Computed values

[DFT (r2SCAN)] LaCu7O12 (space group Im-3): stiffness matrix element C11 = 339 GPa, stiffness matrix element C12 = 133 GPa, stiffness matrix element C44 = 91.1 GPa
[DFT (r2SCAN)] Sc4Pd2Cu (space group R-3m): average interband contribution to Im(ε) in the 800–2500 nm range = 39
[r2SCAN with spin–orbit coupling] SrLa3Co8P8 (space group P4/mmm): magnetocrystalline anisotropy constant = -0.67 MJ/m³, E_MAE = -0.17 meV per magnetic atom, spin magnetization μ₀M = 0.20 T
[DFT (r2SCAN)] Nb6MnIn (space group Pm-3): real permittivity ε′ at 633 nm = -7.5, imaginary part of the relative permittivity at 633 nm = 29
[r2SCAN+U shifted to the HSE06 gap] CaNiGe2O6 (space group P21/c): optical absorption edge at 1 μm⁻¹ (direct transitions only) = 5.04 eV, calculated energy difference ΔE (absorption onset minus band gap) = 0.83 eV, optical absorption edge at 10 μm⁻¹ (direct transitions only) = 5.61 eV, coefficient of direct absorption for 589 nm light = 0.00 per μm, ideal solar cell efficiency η (thickness L = 0.5 μm, direct absorption) = 0.0 %
[r2SCAN+rVV10] Pd2GaTe3 (space group P-3m1): Pd 4d partial density of states at the Fermi level per eV per Pd atom = 0.21, Ga 4s partial density of states at the Fermi level per eV per Ga atom = 0.096, Ga 4p partial density of states at the Fermi level per eV per Ga atom = 0.32, Te 5s partial density of states at the Fermi level per eV per Te atom = 0.032, Te 5p partial density of states at the Fermi level per eV per Te atom = 0.28
[DFT (r2SCAN)] CoIn2IO8 (space group Cmmm): formation enthalpy = -1.10 eV atom⁻¹
[r2SCAN+rVV10] SrAgAs (space group I41md): mean Bader effective charge QB of Sr = 1.45 e, mean Bader effective charge QB of Ag = -0.32 e, mean Bader effective charge QB of As = -1.13 e
[DFT (r2SCAN)] V2NiAl (space group P4/mmm): Ni NQCC (absolute value) = 12.5 MHz, frequency of the uppermost Ni NQR line = 6.23 MHz, zz component of the Al electric-field-gradient tensor in its principal axis system = -1.72 ×10²¹ V/m², quadrupole asymmetry parameter for aluminum = 0.00, Al NQCC (absolute value) = 6.11 MHz, frequency of the uppermost Al NQR line = 1.83 MHz
[r2SCAN+rVV10 shifted to the HSE06 gap] Rb3UNp3S8 (space group R-3m): index of refraction at 589 nm for light polarized perpendicular to the c-axis = 2.56, refractive index nc at 589 nm = 2.14
[DFT (r2SCAN)] Sr2CaAl (space group P4/mmm): CIELAB lightness L* = 82, CIE 1976 a* coordinate = 0.00, b* = 19, colour coordinate C* (CIELAB) = 19
[r2SCAN+rVV10] Hg3Te2S (space group Cmc21): zz component of the Te electric-field-gradient tensor in its principal axis system = -1.61 ×10²¹ V/m², quadrupole asymmetry parameter for tellurium = 0.59, zz component of the S electric-field-gradient tensor in its principal axis system = 1.65 ×10²¹ V/m², quadrupole asymmetry parameter for sulfur = 0.73, S NQCC (absolute value) = 2.77 MHz, frequency of the uppermost S NQR line = 1.50 MHz